First-principles data

According to r2SCAN+rVV10, monoclinic C14H13NO4S (P21, No. 4) has an electric field gradient V_zz at N of -10.5 ×10²¹ V/m², a nitrogen electric field gradient (EFG) asymmetry parameter of 0.27, a size of the N NMR quadrupolar coupling C_Q of 5.17 MHz, a maximum nitrogen nuclear quadrupole resonance (NQR) frequency of 4.23 MHz, an electric field gradient V_zz at S of 3.30 ×10²¹ V/m² and a sulfur electric field gradient (EFG) asymmetry parameter of 0.44.
According to r²SCAN, NaLa(CO3)2 (Pmc21) has an electric field gradient V_zz at Na of 1.11 ×10²¹ V/m², a sodium electric field gradient (EFG) asymmetry parameter of 0.89, a size of the Na NMR quadrupolar coupling C_Q of 2.79 MHz, a maximum sodium nuclear quadrupole resonance (NQR) frequency of 1.57 MHz, an electric field gradient V_zz at La of 1.27 ×10²¹ V/m² and a lanthanum electric field gradient (EFG) asymmetry parameter of 0.11.
According to r²SCAN, trigonal Zr3Mn8Zn (P3m1, No. 156) has an electric field gradient V_zz at Zn of -1.61 ×10²¹ V/m², a zinc electric field gradient (EFG) asymmetry parameter of 0.79, a size of the Zn NMR quadrupolar coupling C_Q of 4.76 MHz and a maximum zinc nuclear quadrupole resonance (NQR) frequency of 1.30 MHz.
At the r2SCAN+rVV10 level, K3NaAg2Sb2 (Pm) shows an electric field gradient V_zz at Na of 0.43 ×10²¹ V/m², a sodium electric field gradient (EFG) asymmetry parameter of 0.45, a size of the Na NMR quadrupolar coupling C_Q of 1.09 MHz, a maximum sodium nuclear quadrupole resonance (NQR) frequency of 0.561 MHz, an electric field gradient V_zz at Ag of -18.5 ×10²¹ V/m² and a silver electric field gradient (EFG) asymmetry parameter of 0.25.
According to r²SCAN, monoclinic Pb2(IO3)(PO4) (P21/c, No. 14) has an electric field gradient V_zz at P of 1.07 ×10²¹ V/m², a phosphorus electric field gradient (EFG) asymmetry parameter of 0.73, an electric field gradient V_zz at I of -55.9 ×10²¹ V/m², an iodine electric field gradient (EFG) asymmetry parameter of 0.10, a size of the I NMR quadrupolar coupling C_Q of 930 MHz and a maximum iodine nuclear quadrupole resonance (NQR) frequency of 278 MHz.
At the r²SCAN level, orthorhombic LiRhTiO4 (Imma, No. 74) shows an electric field gradient V_zz at Li of 0.057 ×10²¹ V/m², a lithium electric field gradient (EFG) asymmetry parameter of 0.41, a size of the Li NMR quadrupolar coupling C_Q of 0.055 MHz, a maximum lithium nuclear quadrupole resonance (NQR) frequency of 0.028 MHz, an electric field gradient V_zz at Rh of -3.28 ×10²¹ V/m² and a rhodium electric field gradient (EFG) asymmetry parameter of 0.80.
At the r2SCAN+rVV10 level, C15H20BrNO3 (P21) shows an electric field gradient V_zz at N of 10.7 ×10²¹ V/m², a nitrogen electric field gradient (EFG) asymmetry parameter of 0.91, a size of the N NMR quadrupolar coupling C_Q of 5.30 MHz, a maximum nitrogen nuclear quadrupole resonance (NQR) frequency of 5.18 MHz, an electric field gradient V_zz at Br of 74.1 ×10²¹ V/m² and a bromine electric field gradient (EFG) asymmetry parameter of 0.11.
At the r2SCAN+rVV10 level, tetragonal Ba2Sc2Sb2As (I4/mmm, No. 139) shows an electric field gradient V_zz at Ba of -9.30 ×10²¹ V/m², a barium electric field gradient (EFG) asymmetry parameter of 0.00, a size of the Ba NMR quadrupolar coupling C_Q of 53.1 MHz, a maximum barium nuclear quadrupole resonance (NQR) frequency of 26.5 MHz, an electric field gradient V_zz at Sc of -8.08 ×10²¹ V/m² and a scandium electric field gradient (EFG) asymmetry parameter of 0.26.